r²SCAN run on NaAsF6 [R3] finished: formation energy = -2.52 eV/atom
r2SCAN+D4 run on GeBrF [P21/c], window: 120 400 finished: Raman shift of the strongest line from 120 to 400 cm⁻¹ = 210 cm⁻¹, differential Raman cross-section per unit volume of the most intense peak between 120 and 400 cm⁻¹ = 924.3 10⁻⁹ per cm and steradian, combined scattering efficiency of all Raman peaks from 120 to 400 cm⁻¹ (longitudinal optical phonons omitted) = 1421.8 10⁻⁹ per cm and steradian, integrated intensity of the dominant Raman line in the 120 to 400 cm⁻¹ window normalised to the sum over all lines above 50 cm⁻¹ (LO lines excluded) = 35 %, highest Γ-point phonon frequency without LO–TO splitting = 426 cm⁻¹
an independent-particle absorption spectrum (r2SCAN, shifted to HSE06's gap) run on SnF₂ (tin(II) fluoride) [P4₂/mnm, #136] finished: birefringence Δn at 589 nm = 0.030, refractive index at 589 nm = 1.96, computed absorption onset relative to the band gap = 0.24 eV
HSE06 run on NaO₆Pb₄Rb₃ [R3, #146] finished: computed energy gap = 2.50 eV
AMSET (r2SCAN's bands fitted to HSE06's, with spin-orbit coupling) run on GePdS₃ [Pmma, #51], temperature: 300, bands: hse06, carriers: holes, doping: 19 finished: relative contribution of polar optical phonons to hole scattering in the pure crystal at room temperature = 88 %, hole mobility at p = 10¹⁹ cm⁻³ and 300 K (AMSET) = 18 cm²/(V s), AMSET-predicted p-type electrical conductivity at a carrier density of 10¹⁹ cm⁻³ and T = 300 K = 29 S/cm, thermoelectric power from AMSET for 10¹⁹ holes/cm³ at room temperature = 415 uV/K
r²SCAN run on CaO₅Sn₂ [Cmcm, #63] finished: formation energy = -2.17 eV/atom
a calculation of effective masses (r2SCAN on HSE06's structure, without spin-orbit coupling) run on NaLi2Sb [Fm-3m] finished: hole effective mass in the lightest direction = 0.42 m0, highest hole effective mass in any crystal direction = 0.42 m0, vertical energy spacing from the valence band edge to the next band below = 0.00 eV, minimum energy separation to the next conduction band for states near the CBM = 1.64 eV, minimum energy spacing between the highest and second-highest valence bands near the band edge = 0.00 eV
r²SCAN run on LiTmCuF6 [P312] (remark: 4f moments left out; the magnetic order is undecided) finished: maximum local magnetic moment = 0.79 Bohr magnetons, volume magnetization μ0M = 0.11 T, ferromagnetic stabilization energy relative to the lowest competing magnetic order = 0.0 meV per magnetic atom
r2SCAN+rVV10 run on BaHIS [P6₃mc, #186] finished: total magnetic moment per atom = 0.00 μB per atom
PBEsol run on GaH₄Rb [F-43m, #216] finished: total magnetic moment per atom = 0.00 μB per atom
r²SCAN run on Ti4InB4C [R3m] finished: total magnetic moment per atom = 0.00 μB per atom
r²SCAN run on AuIrTh [I4/mmm, #139] finished: formation energy = -0.89 eV/atom
r2SCAN+rVV10 run on NiP8 [C2/m] finished: cell volume per atom = 17.7 A^3/atom
r²SCAN run on Ba₂ClF₄K [P4/mmm, #123] finished: total magnetic moment per atom = 0.00 μB per atom
r²SCAN run on Be₂CuIr [Fm-3m, #225] finished: calculated density = 11.14 g/cm^3, energy above the lowest-energy combination of other phases = 45 meV atom⁻¹, cohesive energy = 5.07 eV/atom, total DOS at the Fermi energy = 0.28 per eV per atom
r²SCAN run on PdSnZr [F-43m, #216] (remark: without LO-TO splitting) finished: ω_max(Γ) = 195 cm⁻¹
r2SCAN+rVV10 run on Au₄Bi₂Zn₃ [I4/mmm, #139] finished: cell volume per atom = 19.0 A^3/atom
r²SCAN run on LuGaGeO5 [Pbam] finished: total magnetic moment per atom = 0.00 μB per atom
r²SCAN run on calciotantite (CaO₁₁Ta₄) finished: formation energy = -3.22 eV/atom
r²SCAN run on Bi₂Li₃PbY₃ [P-6m2, #187] finished: unscreened plasma frequency ωp from the r²SCAN functional = 2.07 eV, 300 K resistivity of 8-nm-wide square nanowires calculated with the r²SCAN functional = 89.0 uOhm cm, electrical resistivity due to phonon scattering at 77 K, calculated with Ziman's formula and the r2SCAN functional = 11.38 uOhm cm, phonon-limited (1/ρ)(dρ/dT) at room temperature = 0.36 % per K, r2SCAN Drude scattering time τ at room temperature = 18.9 fs, resistivity anisotropy ρ_max/ρ_min (r2SCAN) = 2.43
r2SCAN+rVV10 run on HgSbAsS4 [P1] finished: static k value = 16.1
r²SCAN run on B₂CHf₄Sn₂ [R-3m, #166] finished: computed energy gap = 0.00 eV
r²SCAN run on BaRe2O8 [I4/m] (remark: without LO-TO splitting) finished: ω_max(Γ) = 1020 cm⁻¹
r²SCAN run on Bi₂LiO₆V [R3, #146] finished: calculated density = 7.64 g/cm^3, cohesive energy = 4.67 eV/atom